ZrMoS4 (space group R3m)
functional: rev-vdW-DF2
remark: doubtful
density of states within about 0.4 eV of the Fermi level: 0.186 states/eV per atom

Ge3 N8 Si3 (space group R-3m, rhombohedral)
functional: revPBE+D3
remark: doubtful: it includes the strain energy of another functional's geometry
energy of mixing from Si3N4 and Ge3N4 in the Fd-3m structure: -17.23 meV/atom

Au1 Si3 Sr1 (space group I4mm, tetragonal), (100) surface plane, film thickness 8.8 Å
functional: BLYP
remark: doubtful
density of states within about 0.2 eV of the Fermi level: 0.310 states/eV per atom

Co3 Fe3 Ni1 Pd2 (space group P31m, trigonal)
functional: PBEsol
volume: 12 Å³/atom

Li4 Nb1 Ti3 (space group Im-3m, cubic)
functional: SevenNet-0 (machine-learned potential)
formation energy: 0.4 eV/atom

Al3 As3 In2 P2 (space group R3m, rhombohedral)
functional: PBEsol
remark: doubtful
mean electron effective mass: 0.09 m_e

GaAlPAs (space group P3m1), (11-20) surface, 5.9 Å film
functional: PBEsol
surface energy: 0.8 J/m2

Ir1 Ru1, film, in (110) orientation,, film thickness ~8 Å, {100}-oriented with respect to the parent cubic axes, Ni in place of the outermost Ir
functional: PBEsol
computed band gap: 0.0 eV

Ag1 Au1 K4 P2 (space group C2/m, monoclinic)
functional: AM05
remark: doubtful: it includes the strain energy of another functional's geometry
formation energy: -0.4 eV/atom

β-cobalt, (111) surface plane, film thickness 18.0 Å
functional: PBEsol
density of states within about 0.2 eV of the Fermi level: 1.063 states/eV per atom
spin polarisation near the Fermi level: -70.49 %
largest spin moment on one atom: 1.755 μB

Mo1 Se4 W1 (space group P-6m2, hexagonal), point defect Sc<sub>W</sub>, 1 in every 4 substituted
functional: rev-vdW-DF2
remark: doubtful
net spin moment of the cell: 0.154 μB
largest spin moment on one atom: 0.023 μB

Ge1 Si1 W1 (space group I4mm, tetragonal)
functional: r²SCAN
density of states within about 0.4 eV of the Fermi level: 0.164 states/eV per atom